Computed values

We ran r2SCAN meta-GGA on C on La's site in hexagonal La2O3 (P-3m1) (net spin 0 μB at charge -1 and 1 μB at charge -2, in a metastable form at charge -1) (remark: it has rearranged away from the named sites; one charge is never the lowest (negative U); the same atoms are lower as another defect; the host also self-traps holes; from an extrapolated curve; such barriers missed their lab check, and real ones can be far lower) and found that its Marcus barrier height for hole trapping at the defect with charge -2 is 1.28 eV.
When the band of the Si-Si stretch of SiH bonded to two Cl and Si (mixed with the symmetric Si-Cl stretch of Cl bonded to Si; motion of the slab's own bonds; one mode per cell) at the reacting site after the step SiH2Cl2(g) → SiHCl2* + H* (at the two atoms of one dimer (bare Si and bare Si)) on clean Si0.25Ge0.75(001)-(2×1) surface (computational cell 2.5 nm² in area) is calculated with DFT (PBEsol) (remark: not checked against measurements; the product may have lower forms), the integrated IR absorption intensity per cell, polarised along the surface normal is 4.5 km/mol.
We ran r2SCAN meta-GGA on Os (P63/mmc, no. 194) (under uniaxial tension along [2-1-10], all other stress components relaxed) and found that its deformation energy ΔE at 1% strain in tension is 2.9 meV atom⁻¹, its deformation energy ΔE at 2.5% strain in tension is 17.1 meV atom⁻¹, its deformation energy ΔE at 5% strain in tension is 62.2 meV atom⁻¹, its deformation energy ΔE at 7.5% strain in tension is 127.3 meV atom⁻¹, its deformation energy ΔE at 10% strain in tension is 205.2 meV atom⁻¹ and its deformation energy ΔE at 12.5% strain in tension is 288.4 meV atom⁻¹.
When an O atom (bonded to 1 Ga and 3 Zn; 2.75 Å from the defect) at an O vacancy holding one H (charge -1; as H on metal; the missing O was bonded to 4 Zn; nearest metals Zn at 1.8 Å, Zn at 1.8 Å, Zn at 2.0 Å, Zn at 2.2 Å and Ga at 3.1 Å) in a-Ga-Zn-O (cation ratio Ga:Zn = 1:2) is calculated with r2SCAN meta-GGA (remark: not checked against measurements; a learned potential made the glass; it may ionize in a larger cell; metals trap two of the electrons, and in HSE06 such forms are almost never as stable as charge +1; without the cell's charged background, about 0.2 eV higher per unit of positive charge; with the core hole its sign may differ), the initial-state O 1s core-level shift (CLS) from the mean O binding energy in the defect-free film is 0.19 eV and the O 1s binding energy shift without final-state effects, relative to the same atom in the absence of the defect is -0.14 eV.
When the etch step (*Ge)GeCl3 → *GeCl + GeCl2(g) (GeCl2 leaving; once the site has reacted with 2 HCl) on Ge(111) with a single hydrogen atom chemisorbed on each first-layer germanium atom (simulation box with 1.25 nm² in-plane area) is calculated with HSE06-D3(BJ)//r2SCAN+rVV10 (remark: r2SCAN+rVV10 missed its lab check on desorption; may include the relief of strain in an etched pit), the net energy change of the reaction ending in isolated products is 1.09 eV.
When a neutral Al atom on Si's site in clean strained-Si (001) surface (2×1, +1.5% in-plane strain) (slab model with a 2.44 nm² lateral cell) is calculated with HSE06-D3(BJ)//r2SCAN+rVV10 (remark: r2SCAN+rVV10 missed its lab check; a bare dimer is flat rather than buckled in some state; includes a rearrangement of the surface; its electronic state is in doubt; may include the trapping of the dopant's carrier; on this stretched face a flat dimer may be lower), the segregation energy to the 4th atomic layer from the 9th, under a dimer row (negative = energetically favored) is -0.28 eV.
When a shorted capacitor of tetragonal (P4mm) PbZr0.5Ti0.5O3 (001) between Ru(0001) electrodes (11 cation planes thick, ending in (Zr,Ti)O2, ordered alloy, hcp Ru strained to fit the film, abrupt single-domain model) is calculated with r2SCAN+rVV10 (remark: this method missed its lab check; includes any change in the interface's bonding), the ferroelectric modulation of the electron barrier height (polarisation away from minus towards the electrode) is 0.29 eV and the effective screening length of the metal–ferroelectric interface is 0.016 Å.
We ran ωB97M-V/SMD//B3LYP-D4 on the aqueous hydrolysis of the silicon model compound Si(SiH3)2(OH)-SiH3 at the Si-Si bond (+6 explicit H2O, pure H2O, associative) (remark: this method missed its lab check) and found that its Gibbs free energy of the second transition state (H transfer) relative to the separated reactants at 25 °C is 95.4 kJ mol⁻¹.
We ran DFT (PBEsol) on N-substituted o-HfO2 (Pca2₁, polar) with N on 3.12% of anion sites and compensating vacancies on 1.56% of O sites ((111) film at +2% biaxial strain, Hf32O61N2 cell, lowest unconstrained path found for polarization reversal in 32 formula units) (remark: not checked against measurements) and found that its ferroelectric switching energy barrier is 33.6 meV per formula unit.
When CH3CH2I* dissociation to C2H5* + I* on CH2CHCHCH2/Ru(0001) with 2.0 CH2CHCHCH2 species/nm² (slab area 1.02 × 10⁻¹⁴ cm² per cell) is calculated with optB88-vdW//rev-vdW-DF2 (remark: the same calculation in rev-vdW-DF2 missed its lab check on clean surfaces' barriers; the barrier may be too low, as DFT didn't follow the whole path; any barrier to entering the layer is left out), the E_a,app (from the gas-phase reactant) is -1.08 eV.
When an O atom (bonded to 4 In; to 3 In without the defect; 2.81 Å from the defect) at an O vacancy holding one H (charge -1; as H on metal; the missing O was bonded to 2 In, 1 Ga and 1 Zn; nearest metals Ga at 1.9 Å, Zn at 2.1 Å, In at 2.2 Å, In at 2.4 Å and In at 3.6 Å) in amorphous mixed oxide of indium, gallium and zinc in the atomic proportions 3:2:1 is calculated with LAK on r2SCAN geometries (remark: such values missed their lab check; a learned potential made the glass; it may ionize in a larger cell; metals trap two of the electrons, and in HSE06 such forms are almost never as stable as charge +1), the nuclear quadrupole coupling constant C_Q of ¹⁷O is 3.10 MHz.
When Nb3Al (Pm-3n, no. 223) is calculated with RPBE on rescaled r2SCAN geometries (remark: not checked against measurements), the bulk ballistic G/A along [111] (T = 300 K) is 1.01 ×10¹⁵ S/m².
When Co on the Ru site at the coincidence interface between RuAl(110) and Si-terminated 3C-SiC(111) (1.64 nm² of interface per solute atom, surface cell ratio 13:20, relative rotation 16.1°, residual SiC strain 0.8% / -1.3%) is calculated with DFT (PBEsol) (remark: not checked against measurements; an idealized interface, with no sites tried inside the SiC), the solute segregation energy to the energetically preferred site from a substitutional site in bulk RuAl (negative if bound) is 0.00 eV.
When the etch step *MoCl + *Cl → MoCl2(g) (the Mo is an adatom, and takes Cl from the terrace) on Mo(110) with 3.6×10¹⁴ cm⁻² Cl adsorbed on the terrace (periodic surface cell, 1.12 nm² in area) is calculated with r2SCAN+rVV10 (remark: not checked against measurements; a higher saddle may lie on the way), the activation energy barrier is 0.35 eV and the reverse activation barrier relative to the adsorbed products is 0.51 eV.
When the etch step (*N)2SiF2 + CF4(g) → (*N)SiF3 + *N(CF3) (CF4 breaking the Si-N back bond; once the site has reacted with 1 HF; the site also has a dative bond to *NH2) on β-Si3N4(0001) surface with 6.0 F atoms and 6.0 NH groups per nm² (simulation box with 1.50 nm² in-plane area) is calculated with r2SCAN+rVV10, the zero-point energy correction to the barrier relative to the adsorbed reactant is -0.03 eV, the zero-point vibrational energy (ZPVE) contribution to the transition state energy relative to isolated reactants is -0.02 eV, the ZPE correction to the reactant adsorption energy is 0.02 eV and the zero-point vibrational energy (ZPVE) contribution to the reaction energy from isolated reactants to product is 0.04 eV.
When a Ga atom (bonded to 4 O; 3.46 Å from the defect) at an O vacancy holding one H (charge +1; as H on metal; the missing O was bonded to 3 Ga; nearest metals Ga at 1.7 Å, Ga at 1.8 Å, Ga at 2.6 Å, Ga at 3.3 Å and Ga at 3.4 Å) in a-Ga-Zn-O (cation ratio Ga:Zn = 5:1) is calculated with HSE06 on r2SCAN geometries (remark: such values missed their lab check; a learned potential made the glass; includes a lasting rearrangement of the glass), the ⁷¹Ga QCC (C_Q) is -14.0 MHz.
When the aqueous cleavage of the Si-Si bond of SiH2(SiH3)-SiH3 (a cluster model of silicon) by HF (4 further explicit waters, etchant at 1 mol/L, direct path with no adduct) is calculated with ωB97M-V/SMD//B3LYP-D4 (remark: this method missed its lab check), the G_rel of the reactant complex (RC) at 25 °C, with the infinitely separated reactants set to zero is 30.6 kJ mol⁻¹, the Gibbs energy at 25 °C of the activated complex (forming Si···F, breaking Si···Si, transfer of 3 H) minus that of the isolated reactants is 107.2 kJ mol⁻¹ and the G(product complex) − G(separated reactants) at 25 °C is -47.4 kJ mol⁻¹.
We ran PBEsol on HSE06 geometries on the N_i-Ge_Al associate in wurtzite AlN (charge -1, spin 1/2, about Cs symmetry, nucleus: N with 4 Al at 1.87 to 1.90 Å, 3.24 Å from the atom with the most spin) (remark: this charge is never the stable one) and found that its ¹⁴N Fermi contact hyperfine constant is 9.32 MHz, its ¹⁴N anisotropic hyperfine constant b (A∥ = a + 2b) is 1.00 MHz, its C_Q(¹⁴N) is -0.14 MHz and its atomic spin population (Voronoi partitioning) is 0.027 electrons.
When the TS of the protolysis W(OH)3Br2(g) + H2O(g) → W(OH)4Br(g) + HBr(g) (doublet path, step 2 of 2) is calculated with ωB97X-D3(BJ), the r(H–Br) for the bond made in the reaction is 1.57 Å and the H-Br Mayer bond order (bond formed by the reaction) is 0.72.
We ran r2SCAN meta-GGA on Ge_P at the P core of the 90° Shockley partial dislocation in InP (F-43m, no. 216) (Burgers vector 1/6⟨112⟩, line along ⟨110⟩, glide plane (111), core structure: glide set, with the double-period reconstruction, one defect per 16.7 Å of line) (remark: not checked against measurements) and found that its ε(0/-1) − E_VBM in the bulk is 0.12 eV.
We ran r2SCAN (VASP) on Sb on B's site at the coherent twin boundary on (111) in BAs (F-43m) (a rotation twin, charge 0, relative to its site in the bulk) (remark: not checked against measurements) and found that its site energy at 1.1 Å from the fault center toward the anion face (hexagonal stacking) is -0.009 eV, its relative energy of the site with local cubic stacking 1.7 Å from the fault midplane on the cation-face side is -0.389 eV, its site energy at 3.8 Å from the fault center toward the anion face (cubic stacking) is 0.077 eV, its relative energy of the site with local cubic stacking 4.5 Å from the fault midplane on the cation-face side is 0.020 eV and its site energy at 6.6 Å from the fault center toward the anion face (cubic stacking) is -0.003 eV.
When a Pca2_1 Hf0.5Zr0.5O2(111) ferroelectric capacitor with Rh(111) electrodes under short-circuit boundary conditions (6 cation planes thick, ordered alloy, fcc Rh strained to fit the film, abrupt single-domain model, polarization counted from cubic fluorite, with 1/2 O removed for each outermost cation at its top interface, polarized toward the top interface) is calculated with PBEsol on r2SCAN+rVV10 geometries (remark: not checked against measurements), the out-of-plane E-field in the film (negative if depolarizing) is -0.7 MV/cm.
When substitutional technetium on the hafnium site in monoclinic HfO2 (charge -2, spin 1/2, about C1 symmetry) is calculated with HSE06 hybrid DFT, the summed spin population Σρ(Hf) is 0.00 electrons, the summed spin population Σρ(O) is 0.13 electrons and the summed spin population Σρ(Tc) is 0.88 electrons.
We ran PBEsol on r2SCAN geometries on interstitial Mn in MoP (P-6m2) (remark: not checked against measurements) and found that its solution energy of Mn relative to bulk Mn is 3.79 eV.